DFT results

With DFT-PBEsol, we obtain for rhombohedral SnAu3Sc4 [R-3m] (remark: without LO-TO splitting) a top zone-centre optical mode of 214 cm^-1.
With SevenNet-0 (machine-learned potential), we obtain for trigonal NiPt2Co3Si3 [P3m1] (remark: without LO-TO splitting) a top zone-centre optical mode of 426 cm^-1.
With DFT-PBEsol, we obtain for HfPd2Cu [I4/mmm] (remark: without LO-TO splitting) a top zone-centre optical mode of 202 cm^-1.
With MACE-MPA-0 (machine-learned potential), we obtain for orthorhombic SnAg5 [Cmmm] (remark: without LO-TO splitting) a top zone-centre optical mode of 129 cm^-1.
Calculations on MgCdZnSe3 [Imm2] with PET-OMat-S (machine-learned potential) (remark: without LO-TO splitting) yield a top zone-centre optical mode of 295 cm^-1.
Calculations on Sc2Ni3Zn [P63/mmc] with PET-OMat-S (machine-learned potential) (remark: without LO-TO splitting) yield a top zone-centre optical mode of 303 cm^-1.
With PET-OMat-S (machine-learned potential), we obtain for orthorhombic SnNi5As2 [Immm] (remark: without LO-TO splitting) a top zone-centre optical mode of 279 cm^-1.
With PET-OMat-S+D3(BJ) (machine-learned potential), we obtain for orthorhombic AlInS3 [Cmc21] (remark: without LO-TO splitting) a top zone-centre optical mode of 476 cm^-1.
With SevenNet-0 (machine-learned potential), we obtain for Y3Cu2Al [P4/mmm] (remark: without LO-TO splitting) a top zone-centre optical mode of 205 cm^-1.
With SevenNet-0 (machine-learned potential), we obtain for tetragonal ZnRhHf2 [P4/mmm] (remark: without LO-TO splitting) a top zone-centre optical mode of 101 cm^-1.
Calculations on monoclinic Sn3TiS3Se5 [Pm] with rVV10 (remark: without LO-TO splitting) yield a top zone-centre optical mode of 321 cm^-1.
With MACE-MPA-0 (machine-learned potential), we obtain for tetragonal Au7InGe2 [I4/mmm] (remark: without LO-TO splitting) a top zone-centre optical mode of 145 cm^-1.